{"formula": "α-cristobalite SiO2(101) with 4.9 single silanols per nm²", "case": "reaction O-GaMe2* + O3 → O-GaMe(CH2-OOOH)* (oxidant's insertion; following O-H* + GaMe3 → O-GaMe2* + CH4; the grafted Ga is bonded to one O and one OH of the surface), 1.63 nm² cell", "xc": "transition-state theory on HSE06-D3(BJ)//r²SCAN+rVV10", "remark": "not checked against measurements; one determinant describes ozone poorly", "lg(r/s⁻¹) per free surface site, gas → TS, 1 Torr, 100 °C": -3.9, "lg(r/s⁻¹) per free surface site, gas → TS, 1 Torr, 200 °C": -2.7, "lg(r/s⁻¹) per free surface site, gas → TS, 1 Torr, 300 °C": -1.9, "lg(r/s⁻¹) per free surface site, gas → TS, 1 Torr, 400 °C": -1.2}
{"formula": "H-Si(111) surface with each top Si atom singly terminated", "case": "etch step (*Si)GeHF2 + HF(g) → *SiH + GeHF3(g) (HF breaking the last Ge-Si back bond), 1.15 nm² surface cell", "xc": "transition-state theory on HSE06-D3(BJ)//r²SCAN+rVV10 with a ωB97M-V cluster correction", "remark": "r2SCAN+rVV10 missed its lab check on barriers", "common logarithm of the rate in s⁻¹ per empty site for crossing the barrier from the gas at 1 Torr and 25 °C": -26.3, "common logarithm of the rate in s⁻¹ per empty site for crossing the barrier from the gas at 1 Torr and 250 °C": -14.0, "common logarithm of the rate in s⁻¹ per empty site for crossing the barrier from the gas at 1 Torr and 600 °C": -7.3, "log₁₀[k(25 °C)/s⁻¹] for reaction from the adsorbed complex": -21.6, "log₁₀[k(250 °C)/s⁻¹] for reaction from the adsorbed complex": -7.3, "log₁₀[k(600 °C)/s⁻¹] for reaction from the adsorbed complex": 0.3}